Calculated properties

Within PBEsol on HSE06 geometries, a Co substitutional in Ge (at the measured lattice, charge -1, spin 1, about C3v symmetry, nucleus: Ge with 4 Ge at 2.44 to 2.45 Å, 6.18 Å from the atom with the most spin, mean of 6 alike) (remark: a mean over unlike nuclei or directions; sensitive to the k-mesh; the isotropic part lacks core polarization) is found to have a ⁷³Ge isotropic HF parameter a of -6.90 MHz and a b(⁷³Ge) (hyperfine tensor with A∥ = a + 2b) of -0.41 MHz.